formula & space group & case & experimental value & method & result \\
\hline
BiInTe3 & R3m & constrained to the BiAsTe3 lattice & - & HSE06+D3 & calculated direct band gap 1.176 eV \\
Sr2AuO2I & R-3m & - & - & HSEsol & calculated direct band gap 3.655 eV \\
Zn2HgTe3 & P1 & +1.2% uniaxial strain along [001] & - & PBEsol & calculated direct band gap 0.342 eV \\
C8H12 & C2/c & pressure: 4 GPa & - & PBEsol+D3(BJ) & calculated direct band gap 5.828 eV \\
GeSb6S10 & R-3m & pressure: 1 GPa & - & B1WC & calculated direct band gap 0.797 eV \\
C31H27NO & P1 & -1.2% (100) biaxial strain & - & optB88-vdW & calculated direct band gap 2.019 eV \\
ramsdellite TiO2 & Pnma & +3% uniaxial strain along [010], other dimensions held & unstrained TiO2 (anatase, I41/amd): smallest direct gap 3.5 eV & DD-r2SCANH & calculated direct band gap 4.514 eV \\
Ga2Al4P3As3 & Pm & -1.5% biaxial strain in the (001) plane, other dimensions held & - & HSE06@PBE & calculated direct band gap 1.950 eV \\
Ca2ZrO4 & I4/mmm & - & - & HSE06 & calculated direct band gap 5.040 eV; orientationally averaged effective hole mass (harmonic average) 1.333 m0 \\
AgPS & Pnma & pressure: 2 GPa & - & HSE06 & calculated direct band gap 1.090 eV \\
Sc2Se2S & R3m & - & - & sX-LDA & calculated direct band gap 2.708 eV; orientationally averaged effective hole mass (harmonic average) 0.785 m0 \\
C28H16S2 & P21/c & at 6 GPa & - & HISS & calculated direct band gap 2.753 eV \\
MgSnCl6 & P312 & - & - & HSE06 & calculated direct band gap 3.235 eV; Voigt–Reuss–Hill shear modulus 18.74 GPa; VRH-averaged elastic modulus E 47.33 GPa; elastic constant C11 55.66 GPa; elastic constant C12 20.27 GPa; elastic constant C13 20.47 GPa \\
K2S3 & Cmc21 & +1.6% axial strain in the [100] direction & - & GW (G0W0@r2SCAN) & calculated direct band gap 3.272 eV \\
C6Cl4O2 & P21/c & - & - & HSE06+D3 & calculated direct band gap 2.628 eV \\
SrPbW2Se8 & I-4 & - & - & PBEsol & calculated direct band gap 0.686 eV \\
MgCd2Cl6 & C2/m & constrained to the MgZn2Cl6 lattice & - & rVV10 & calculated direct band gap 3.714 eV \\
RhAsS & Pmn21 & - & - & r2SCAN & calculated direct band gap 1.230 eV \\
β-UCdO4 & - & +2.4% axial strain in the [001] direction & - & r2SCAN & calculated direct band gap 2.296 eV \\
InGaWO6 & P-31c & -1.5% uniaxial strain along [0001], other dimensions held & - & PBEsol & calculated direct band gap 2.745 eV \\
21H-SiC & - & - & SiC (cubic, F-43m): smallest direct gap 6.0 eV (300 K) & GFN1-xTB (tight binding) & calculated direct band gap 2.782 eV \\
C2H6Hg & P21/c & at 1 GPa & - & HSE06+D3 & calculated direct band gap 5.182 eV \\
HfSnPtSe6 & R3 & at 4 GPa & - & HSE12 & calculated direct band gap 1.866 eV \\
CO2 & P6222 & - & - & LDA & calculated direct band gap 6.479 eV \\